rev-vdW-DF2 run on reaction TiBr* → Ti* + Br* on Si/Ti-terminated C54-TiSi2(131) (axes a < b < c) finished: dTS(Ti-Br), breaking bond = 3.44 Å, absolute value of the transition-state imaginary frequency, frozen slab = 37 cm-1, q_Bader(ads) at the TS = 0.34 e, zero-point energy correction to the forward activation energy = -0.01 eV